Crystal, Symmetry, Method, net magnetic moment μ [μB/atom]
cadmium zinc selenide CdZn2Se3, Imm2, r2SCAN+rVV10, 0.00
platinum molybdenum selenide PtMo7Se16, P1, r2SCAN+rVV10, 0.00
intermetallic MgPd6Cu2, P4_2/mnm, DFT (r2SCAN), 0.00
strontium scandium gallium oxide Sr16Sc15GaO40, Cm, DFT (r2SCAN), 0.00